{"formula": "Ni2La2SbAs", "sg": "P-6m2", "xc": "HSE06", "theoretical VBM–CBM gap [eV]": 0.0}
{"formula": "C10H13NO4", "sg": "P-1", "xc": "r2SCAN+rVV10", "m_n* at 16° to the bc-plane normal [m0]": 2.3, "conduction-band effective mass at 16° to the b direction [m0]": 9.3, "electron effective mass perpendicular to the ab plane [m0]": 47}
{"formula": "VCaP2O7", "sg": "P21/c", "xc": "HSE06", "largest unsigned sphere-projected magnetic moment among vanadium sites [μ_B]": 2.28}
{"formula": "Ni2Sr2AsP", "sg": "P-6m2", "xc": "r2SCAN", "CIELAB lightness": 74, "CIE 1976 a* coordinate": -10, "b* value": 20, "CIELAB chroma": 22}
{"formula": "Ag2MgNpS4", "sg": "P2/m", "xc": "r2SCAN shifted to the HSE06 gap", "theoretical onset–gap separation (E_onset − E_gap) [eV]": 0.19, "direct-transition absorption onset at α = 10 × 10⁴ cm⁻¹ [eV]": 2.39, "α_direct at λ = 589 nm [per μm]": 2.7, "ideal solar cell efficiency η (thickness L = 0.5 μm, direct absorption) [%]": 20.5}
{"formula": "Cs2MgMnBr6", "sg": "R-3m", "xc": "r2SCAN+U+rVV10", "VB1–VB2 splitting in the spin channel of the VBM [eV]": 0.06}
{"formula": "Zr3Mn2Ga intermetallic", "sg": "P4/mmm", "xc": "r2SCAN", "D(E_F) [per eV per atom]": 0.58}
{"formula": "Zr5CuPb3", "sg": "P63/mcm", "xc": "r2SCAN", "intraband plasma frequency [eV]": 2.69, "square root of the mean-square Fermi velocity [×10⁵ m/s]": 2.95, "ρ_0 × λ [×10⁻¹⁶ Ω m²]": 21.4, "ω_p,min [eV]": 1.67, "ω_p,max [eV]": 4.01, "resistivity scaling figure of merit ρλ for the best axis [×10⁻¹⁶ Ω m²]": 10.4}